First-principles data

Within r²SCAN, Cd2SiF8 (space group C2/m) (remark: doubtful) is found to have a hole eff. mass (directional harmonic avg.) of 2.565 m0.

Within HSE12s, cobalt phosphosulfide (space group Pca2<sub>1</sub>, No. 29) (remark: doubtful) is found to have a hole eff. mass (directional harmonic avg.) of 0.358 m0.

Cs<sub>2</sub>ZnSnTe<sub>4</sub> (space group I-42m, No. 121) was studied in GGA-PBEsol, where its hole eff. mass (directional harmonic avg.) equals 0.461 m0, its VRH shear modulus G equals 8.93 GPa, its Hill Young's modulus E<sub>H</sub> equals 22.91 GPa, its second-order elastic constant C<sub>11</sub> equals 29.58 GPa, its second-order elastic constant C<sub>12</sub> equals 10.93 GPa and its second-order elastic constant C<sub>13</sub> equals 7.41 GPa.

Within r²SCAN, SnZn3S4 (space group P-43m) is found to have a hole eff. mass (directional harmonic avg.) of 0.809 m0.

Within r²SCAN, Ag2In2TeSe3 (space group C2) is found to have a hole eff. mass (directional harmonic avg.) of 0.151 m0, a VRH shear modulus G of 13.80 GPa, a Hill Young's modulus E<sub>H</sub> of 37.80 GPa, a mixing enthalpy with respect to I-42d AgInTe<sub>2</sub> and I-42d AgInSe<sub>2</sub> of 6.760 meV per atom, a Voigt-Reuss-Hill Poisson ratio ν<sub>VRH</sub> of 0.369 and an aggregate compressional wave velocity V<sub>P</sub> of 3.415 km s⁻¹.

RbNa2H3 (space group Immm) was studied in r²SCAN, where its hole eff. mass (directional harmonic avg.) equals 1.774 m0.

Within MVS, Ca3Nb2O8 (space group C2/m) (remark: doubtful) is found to have a hole eff. mass (directional harmonic avg.) of 2.491 m0.

Within rev-vdW-DF2, InGaSSe (space group Cm, No. 8) is found to have a hole eff. mass (directional harmonic avg.) of 0.313 m0.

Within SOGGA, CaInClBr<sub>2</sub> (space group Cmcm, No. 63) is found to have a hole eff. mass (directional harmonic avg.) of 1.359 m0.

Be<sub>4</sub>SbAsN<sub>6</sub> (space group Cm, No. 8) was studied in PBEsol+D3(BJ), where its hole eff. mass (directional harmonic avg.) equals 0.657 m0 and its mixing enthalpy with respect to Cmc21 Be<sub>2</sub>SbN<sub>3</sub> and Cmc21 Be<sub>2</sub>AsN<sub>3</sub> equals 7.537 meV per atom.

Al<sub>3</sub>GaP<sub>3</sub>Sb (space group Amm2, No. 38) was studied in r²SCAN, where its hole eff. mass (directional harmonic avg.) equals 0.216 m0, its VRH shear modulus G equals 46.50 GPa, its Hill Young's modulus E<sub>H</sub> equals 116.5 GPa, its Voigt-Reuss-Hill Poisson ratio ν<sub>VRH</sub> equals 0.253, its Vickers hardness (empirical model) equals 7.021 GPa and its aggregate compressional wave velocity V<sub>P</sub> equals 6.453 km s⁻¹.

Within optB86b-vdW, MgAg2TiSe4 (space group I-4) is found to have a hole eff. mass (directional harmonic avg.) of 0.910 m0.

HgSbTeI (space group Cm) was studied in LDA, where its hole eff. mass (directional harmonic avg.) equals 0.430 m0.

RbScHgBr<sub>6</sub> (space group P312, No. 149) was studied in r²SCAN (remark: doubtful), where its hole eff. mass (directional harmonic avg.) equals 3.345 m0.

Fr<sub>4</sub>TlBr<sub>5</sub> (space group I4, No. 79) was studied in r²SCAN (remark: doubtful), where its hole eff. mass (directional harmonic avg.) equals 3.075 m0.

MgSb<sub>2</sub>F<sub>8</sub> (space group C2/m, No. 12) was studied in SCAN (remark: doubtful), where its hole eff. mass (directional harmonic avg.) equals 3.210 m0.

tolovkite (IrSbS) (space group P2<sub>1</sub>3, No. 198) was studied in GGA-PBEsol, where its hole eff. mass (directional harmonic avg.) equals 0.460 m0.

WSTe (space group R3m, No. 160) was studied in r2SCAN+D3(BJ), where its hole eff. mass (directional harmonic avg.) equals 0.671 m0.

BaCaTi<sub>2</sub>O<sub>6</sub> (space group P4mm, No. 99) was studied in r²SCAN (remark: doubtful), where its hole eff. mass (directional harmonic avg.) equals 1.404 m0.

W2Se3Te (space group P2/m) was studied in rVV10, where its hole eff. mass (directional harmonic avg.) equals 1.022 m0, its VRH shear modulus G equals 31.46 GPa, its Hill Young's modulus E<sub>H</sub> equals 77.35 GPa and its Voigt-Reuss-Hill Poisson ratio ν<sub>VRH</sub> equals 0.230.

Within r²SCAN, Ca<sub>2</sub>MgPAs (space group Cmc2<sub>1</sub>, No. 36) is found to have a hole eff. mass (directional harmonic avg.) of 1.135 m0, a VRH shear modulus G of 33.87 GPa, a Hill Young's modulus E<sub>H</sub> of 83.22 GPa, a Voigt-Reuss-Hill Poisson ratio ν<sub>VRH</sub> of 0.229, an aggregate compressional wave velocity V<sub>P</sub> of 5.816 km s⁻¹ and an isotropic aggregate V<sub>S</sub> of 3.450 km s⁻¹.

Within LDA, Hf<sub>3</sub>S<sub>5</sub>Te (space group P31m, No. 157) (remark: doubtful) is found to have a hole eff. mass (directional harmonic avg.) of 0.343 m0.

Within r2SCAN+D3(BJ), Ag<sub>2</sub>GeS<sub>2</sub>Se (space group Cmc2<sub>1</sub>, No. 36) (remark: doubtful) is found to have a hole eff. mass (directional harmonic avg.) of 0.832 m0.

Within rVV10, a sheet of SnTeS<sub>4</sub> (space group C2/m, No. 12) (1-layer slab) is found to have a hole eff. mass (directional harmonic avg.) of 0.563 m0.